DFT results

[r2SCAN molecular dynamics] amorphous HfO2 with 6.7 OH per nm², then with OH replaced by Br at 1.7 per nm², recoil ejection of HfBr from the surface, simulated at 0 K in a 1.19 nm² cell, one trajectory: HfBr (5 Hf-O bonds to the surface, Hf 2.58 Å below the highest atom) kicked as a whole along the outward normal with 16.45 eV, the departing fragment being the kicked atoms plus any ligands held on them, less any that have broken away (remark: may be off, as the trajectory didn't conserve energy well; a learned potential made the glass): rise of the departing fragment (at 14.8 fs) = 0.51 Å, rise of the departing fragment (at 31.3 fs) = 1.02 Å, rise of the departing fragment (at 50.8 fs) = 1.54 Å, rise of the departing fragment (at 73.3 fs) = 2.01 Å, rise of the departing fragment (at 101.78 fs) = 2.52 Å, rise of the departing fragment (at 133.28 fs) = 3.01 Å